Simulation summary

- CoNiSi in Pnma: r2SCAN minimum nickel–silicon bond distance d_min 2.29 Å, minimum cobalt–silicon bond distance d_min 2.32 Å
- rhombohedral Y2PtS in #166: r2SCAN minimum yttrium–platinum bond distance d_min 2.83 Å, minimum yttrium–sulfur bond distance d_min 2.87 Å
- trigonal Ni2Ga2Ge in #164: r2SCAN minimum nickel–gallium bond distance d_min 2.41 Å, minimum nickel–germanium bond distance d_min 2.42 Å
- tetragonal La2PdCu3Sb4 in #115: r2SCAN minimum copper–antimony bond distance d_min 2.51 Å, minimum palladium–antimony bond distance d_min 2.69 Å, minimum lanthanum–palladium bond distance d_min 3.39 Å
- hexagonal CaRh3Sn2 in #183: r2SCAN minimum rhodium–tin bond distance d_min 2.64 Å, minimum calcium–rhodium bond distance d_min 3.01 Å
- Fe13Co2 in C2/m: r2SCAN minimum iron–cobalt bond distance d_min 2.45 Å, shortest Fe–Fe distance 2.45 Å
- tetragonal Fe3Co5 in #107: r2SCAN minimum iron–cobalt bond distance d_min 2.41 Å, shortest Co–Co distance 2.44 Å
- orthorhombic C5H9O4PS in #33: r²SCAN+rVV10 minimum hydrogen–oxygen bond distance d_min 0.97 Å, minimum carbon–hydrogen bond distance d_min 1.09 Å, minimum carbon–oxygen bond distance d_min 1.42 Å, shortest C–C distance 1.53 Å, minimum phosphorus–oxygen bond distance d_min 1.58 Å, minimum phosphorus–sulfur bond distance d_min 1.91 Å
- monoclinic KNaNb2O6 in #6: r2SCAN minimum niobium–oxygen bond distance d_min 1.85 Å, minimum sodium–oxygen bond distance d_min 2.49 Å, minimum potassium–oxygen bond distance d_min 2.72 Å
- TmSc2In3Se6 in C2/m: r²SCAN+rVV10 minimum scandium–selenium bond distance d_min 2.72 Å, minimum thulium–selenium bond distance d_min 2.79 Å, minimum indium–selenium bond distance d_min 3.18 Å
- trigonal AcUZrS6 in #163: r²SCAN+rVV10 minimum zirconium–sulfur bond distance d_min 2.56 Å, minimum uranium–sulfur bond distance d_min 2.61 Å, minimum actinium–sulfur bond distance d_min 2.99 Å
- orthorhombic Bi2CoRuO8 in #65: r²SCAN+U minimum ruthenium–oxygen bond distance d_min 1.95 Å, minimum cobalt–oxygen bond distance d_min 1.97 Å, minimum bismuth–oxygen bond distance d_min 2.11 Å
- cubic Pd3Bi2Se2 in #199: r2SCAN minimum palladium–selenium bond distance d_min 2.45 Å, minimum palladium–bismuth bond distance d_min 2.84 Å
- Fr2LiAl3F12 in R-3m: r2SCAN minimum aluminum–fluorine bond distance d_min 1.75 Å, minimum lithium–fluorine bond distance d_min 2.07 Å, minimum francium–fluorine bond distance d_min 3.06 Å
- W3MoTe2Se6 in P-6m2: r²SCAN+rVV10 minimum molybdenum–selenium bond distance d_min 2.54 Å, minimum tungsten–selenium bond distance d_min 2.54 Å, minimum tungsten–tellurium bond distance d_min 2.70 Å
- tetragonal V2Ni9Pd in #123: r2SCAN minimum vanadium–nickel bond distance d_min 2.40 Å, shortest Ni–Ni distance 2.46 Å, minimum nickel–palladium bond distance d_min 2.51 Å
- AcGeRuO6 in P-31c: r2SCAN minimum germanium–oxygen bond distance d_min 1.90 Å, minimum ruthenium–oxygen bond distance d_min 1.95 Å, minimum actinium–oxygen bond distance d_min 2.53 Å
- Ni6Ga8Si in R-3: r2SCAN minimum nickel–silicon bond distance d_min 2.34 Å, minimum nickel–gallium bond distance d_min 2.43 Å
- monoclinic MgFeSnF6 in #5: r²SCAN+U minimum iron–fluorine bond distance d_min 1.98 Å, minimum magnesium–fluorine bond distance d_min 1.98 Å, minimum tin–fluorine bond distance d_min 2.28 Å
- monoclinic YBiS3 in #11: r²SCAN+rVV10 minimum bismuth–sulfur bond distance d_min 2.61 Å, minimum yttrium–sulfur bond distance d_min 2.70 Å
- hexagonal CrTe2 in #194: r²SCAN+rVV10 minimum chromium–tellurium bond distance d_min 2.71 Å
- tetragonal LaCoZn2Ga in #123: r2SCAN minimum cobalt–gallium bond distance d_min 2.26 Å, minimum cobalt–zinc bond distance d_min 2.30 Å, minimum lanthanum–zinc bond distance d_min 3.23 Å
- Rb2PuBr6 in P21/c: r²SCAN+U minimum plutonium–bromine bond distance d_min 2.76 Å, minimum rubidium–bromine bond distance d_min 3.48 Å
- rhombohedral Sr2Mg3Ga in #166: r2SCAN shortest Mg–Mg distance 3.10 Å, minimum magnesium–gallium bond distance d_min 3.13 Å, minimum strontium–gallium bond distance d_min 3.63 Å